crystal & case & functional & average length of the stretching bonds [Å] \\
\hline
low-cristobalite SiO2(101) (single-silanol coverage: 4.9 nm⁻²) & band of the Si-O stretch of OH bonded to Si (mixed with the motion of the slab's own bonds; 2 modes per cell) at the reacting site before the step O-HfI3* + NH3 → O-HfI2(NH2)* + HI (earlier: HfI4 binds at O-H and loses I as HI), 1.6 nm² surface cell & PBEsol & 1.625 \\